AlN(0001) covered with H, neutral As atom on N's site, H on three top atoms in four, 1.00 nm² cell by r2SCAN+rVV10 (remark: includes a rearrangement of the surface; charges from the smooth valence density) => Bader charge of the As atom (in the second atomic layer) -1.91 e, Bader charge of the As atom (in the fourth atomic layer) -2.27 e